Computed values

Compound	Space group	Functional	Result
Ho3Cu4Ge4	Immm	DFT-r2SCAN	mean Bader charge on holmium atoms 1.58 e; mean Bader charge on copper atoms -0.24 e; mean Bader charge on germanium atoms -0.94 e
intermetallic NiAuGa₄	P4/mmm, tetragonal	DFT-r2SCAN	mean Bader charge on nickel atoms -0.68 e; mean Bader charge on gold atoms -1.03 e; mean Bader charge on gallium atoms 0.43 e
CaRu(BO₃)₂	R3̄, rhombohedral	DFT-r2SCAN	mean Bader charge on calcium atoms 1.66 e; mean Bader charge on ruthenium atoms 1.98 e; mean Bader charge on boron atoms 2.41 e; mean Bader charge on oxygen atoms -1.41 e
intermetallic TiCoRhSn	F4̄3m, cubic	DFT-r2SCAN	mean Bader charge on titanium atoms 1.42 e; mean Bader charge on cobalt atoms -0.29 e; mean Bader charge on rhodium atoms -1.30 e; mean Bader charge on tin atoms 0.17 e
CuPS	Pnma, orthorhombic	DFT-r2SCAN	mean Bader charge on copper atoms 0.49 e; mean Bader charge on phosphorus atoms 0.26 e; mean Bader charge on sulfur atoms -0.75 e
Ta6Mo	I4/mmm	DFT-r2SCAN	mean Bader charge on tantalum atoms 0.10 e; mean Bader charge on molybdenum atoms -0.59 e
Zn₃AsI₂Cl	Pm, monoclinic	r²SCAN+rVV10	mean Bader charge on zinc atoms 0.75 e; mean Bader charge on arsenic atoms -0.75 e; mean Bader charge on iodine atoms -0.42 e; mean Bader charge on chlorine atoms -0.66 e
intermetallic Ba₃Pd₄Au₄	I4̄3m, cubic	DFT-r2SCAN	mean Bader charge on barium atoms 1.36 e; mean Bader charge on palladium atoms -0.28 e; mean Bader charge on gold atoms -0.75 e